| Formula | System | Method | Remark | Adsorbate-induced vacuum level shift relative to the adsorbate-free surface [eV] |
|---|---|---|---|---|
| surface-fluorinated monoclinic HfO2(001) bearing 7.6 bridging fluorine atoms per square nanometer | reacted HBr (split into Br (on Hf) and H (on O)), 0.95 nm⁻² coverage | r2SCAN on r2SCAN+rVV10 geometries | one of several forms of this termination; the surface is metastable, as it has a lower form; other products may be lower | 0.30 |
| α-cristobalite SiO2(101) with 4.9 Q³ silanols/nm² | adsorbed product of the step O-Ta(NMe2)4* + NH3 → O-Ta(NH2)(NMe2)3* + HNMe2 (earlier: Ta(NMe2)5 binds at O-H and loses NMe2 as HNMe2), 0.61 nm⁻² coverage | r2SCAN on r2SCAN+rVV10 geometries | the product may have lower forms | -0.94 |
| hydroxylated anatase TiO2(001) surface (4.7 terminal OH/nm²) | intact adsorbed HfBr4, 0.78 nm⁻² coverage | r2SCAN on r2SCAN+rVV10 geometries | the real surface's full reconstruction is left out | 0.37 |